r²SCAN gives an O atom (bonded to 1 In, 1 Ga and 2 Zn; 3.98 Å from the defect) at an O vacancy holding one H (charge +1; as H on metal; the missing O was bonded to 1 In, 2 Ga and 1 Zn; nearest metals Zn at 2.0 Å, Ga at 2.2 Å, In at 2.3 Å, Zn at 3.3 Å and Ga at 3.4 Å) in amorphous InGaZnO4 (remark: not checked against measurements; a learned potential made the glass; includes a lasting rearrangement of the glass; without the cell's charged background, about 0.2 eV higher per unit of positive charge; with the core hole its sign may differ) an initial-state O 1s core-level binding energy shift relative to the O average in the defect-free film of 0.57 eV and an initial-state chemical shift of the O 1s XPS binding energy from the same atom's defect-free value of 0.31 eV.
r²SCAN+rVV10 predicts that the reaction O-MoOCl3* + NH3 → O-MoOCl2(NH2)* + HCl (co-reactant's ligand exchange; following O-H* + MoOCl4 → O-MoOCl3* + HCl; the grafted Mo is bonded to one O of the surface) on alpha-cristobalite SiO2 (101) surface, single silanol coverage 4.9 /nm² (cell cross-section 1.63 nm² parallel to the surface) (remark: this method missed its lab check on barriers; no saddle was found) has an Ea (relative to the adsorbed state) of 1.80 eV.
ωB97M(2)//PBE0-D3(BJ) gives the gas-phase reaction GaMe3(py) → GaMe3 + pyridine (py: pyridine) (remark: this method missed its lab check) a reaction enthalpy for bond cleavage at 298 K of 80.4 kJ mol⁻¹.
transition-state theory on rev-vdW-DF2//r²SCAN+rVV10 predicts that the reaction [C5H4N]* + Ru(EtCp)(dmpd) → dmpd* + [C5H4N]Ru(EtCp)* (Ru(EtCp)(dmpd) = (2,4-dimethylpentadienyl)(ethylcyclopentadienyl)ruthenium) at a full inhibitor layer of pyridine (bound by pyridine → C5H4N* + ½ H2; 4.5 per nm²), less one molecule per cell, on bare TiN(100) (1.78 nm² cell, gas at 10 Pa) (remark: not checked against measurements; a structure isn't fully relaxed; from a constrained structure, not a true saddle; its electronic state is in doubt; the final products' energy is unknown; with estimated vibrations) has a log10 of the net rate per site in s⁻¹ at 150 °C, ignoring competing reactions of -77.1, a log10 of the net rate per site in s⁻¹ at 250 °C, ignoring competing reactions of -62.6 and a log10 of the net rate per site in s⁻¹ at 350 °C, ignoring competing reactions of -52.8.
PBEsol gives B1-phase GaN with Zn occupying 8.33% and Ti occupying 8.33% of cation sites (relaxed lattice parameters and positions (zero stress), one Ga40Zn4Ti4N48 SQS, no configurational averaging) (remark: the same calculation in r2SCAN+rVV10 missed its lab check) a relative energy with respect to the wurtzite phase of 689.1 meV per formula unit.
r²SCAN+rVV10 predicts that wurtzite ZnO with Li on 16.7% of the cation sites and B on 16.7% of the cation sites (stress-free, one quasi-random Zn32Li8B8O48 cell) (remark: this method missed its lab check) has a high-frequency relative permittivity ε∞ perpendicular to c of 3.64 and an electronic dielectric constant along [0001] of 3.74.
r²SCAN with spin–orbit coupling + Boltzmann transport with a constant mean free path gives Hf3Ni7 (P-1) (r2SCAN structure, axes a < b < c) (remark: the same calculation in r2SCAN missed its lab check) an apparent carrier density 1/(e·abs(⟨RH⟩)) at 295 K of 3.72 ×10²² cm⁻³ and a Hall mobility at 295 K divided by the mean free path in nm of 0.708 cm² V⁻¹ s⁻¹.
PBEsol ΔSCF on r²SCAN+rVV10 geometries gives a C atom (bonded to 3 H and C; 2.2 Å above the adsorbate-free surface's top heavy atom; one of 2 alike) of intact adsorbed GaEt3 on bare monoclinic HfO2(-111) (coverage 0.76 per nm²) (remark: its lab check passed, but had no case like this) a C 1s BE (vs. E_vac of the adsorbate-free surface, one-point calibration to experiment) of 289.27 eV.
RPBE-D3//r²SCAN+rVV10 gives Pt(MeCp)Me3 adsorbed on Si(111), with one H on each top Si atom (molecular adsorption, coverage 0.87 nm⁻²) (remark: not checked against measurements) an energy of adsorption, negative when adsorption is favorable of -0.47 eV.
r²SCAN predicts that silicon carbide (SiC) (F-43m) (under [100] uniaxial tensile stress) has an ε_trans (⊥ load, ⊥ [010]) at ε_axial = +1% of -0.2 %, an ε_trans (⊥ load, ⊥ [010]) at ε_axial = +2.5% of -0.6 %, an ε_trans (⊥ load, ⊥ [010]) at ε_axial = +5% of -1.0 %, an ε_trans (⊥ load, ⊥ [010]) at ε_axial = +7.5% of -1.4 %, an ε_trans (⊥ load, ⊥ [010]) at ε_axial = +10% of -1.7 % and an ε_trans (⊥ load, ⊥ [010]) at ε_axial = +12.5% of -2.0 %.
ωB97M-V//ωB97X-D3(BJ) gives the gas-phase ion-pair formation e⁻ + HfCl3(OEt) → HfCl3⁻ + OEt⁺ (rearranged) + e⁻ (remark: not checked against measurements) a thermochemical reaction threshold ΔE(0 K) of 10.28 eV.
RPBE//r²SCAN+rVV10 gives an inhibitor layer of benzoic acid (bound by PhCOOH → C7H5O2* + ½ H2) on clean (110) surface of molybdenum (cell footprint 1.54 nm²) (remark: r2SCAN+rVV10 missed its lab check on layers' densities and losses) a mean reaction energy of the molecules added between 0 and 0.7 per nm² of -2.20 eV, a mean reaction energy of the molecules added between 0.7 and 1.3 per nm² of -1.70 eV, a mean reaction energy of the molecules added between 1.3 and 2 per nm² of -1.78 eV and a mean reaction energy of the molecules added between 2 and 2.6 per nm² of -0.02 eV.
HSE06 on r²SCAN geometries gives the intrinsic stacking fault on (111) in CdTe (F-43m) (under 2% tensile biaxial strain in the plane) (remark: not checked against measurements) a planar fault energy of 10.7 mJ/m².
r²SCAN+rVV10 predicts that a surface O atom (bonded to 5 Al; 2.1 Å below the adsorbate-free surface's top heavy atom) beside the adsorbed product of the step Hf(NEtMe)4 → Hf(NEtMe)3* + NEtMe* on clean α-Al2O3(0001) (adsorbate coverage of 0.73 per nm²) (remark: the product may have lower forms) has a d_min(O–Al) of 1.88 Å and a longest O–Al bond length of 2.23 Å.
PBEsol ΔSCF on r²SCAN+rVV10 geometries gives a C atom (bonded to 2 C and O, and to Ni of the surface) of intact adsorbed acetylacetone (enol) on bare Pnma-NiSi(010) (shortest cell edge along b) (adsorbate coverage of 0.89 per nm²) (remark: not checked against measurements; the thin slab distorts; the surface is metastable, as it has a lower form) a core-level C 1s binding-energy shift (relative to C bonded to O and 2 C in gaseous Hacac, 1.31, 1.38 and 1.49 Å from its heavy neighbours, after adding the adsorbate-free surface's work function) of -1.86 eV.
CCSD(T)//ωB97X-D3(BJ) predicts that TiF3⁺ formation from gas-phase TiHF3 (e⁻ + TiHF3 → TiF3⁺ + H + 2e⁻) (remark: not checked against measurements) has a thermochemical reaction threshold ΔE(0 K) of 11.82 eV.